Crystal  Space group  Case  Method  Density of states within about 0.2 eV of the Fermi level [states/eV per atom]  Energy relative to the unstrained cell [meV/atom]  Mean in-plane stress, positive in tension [GPa]
LiSrZnF₆  P312  +1.5% biaxial strain in the (0001) plane, other dimensions held  DFT-PBEsol  1.069  2.327  1.741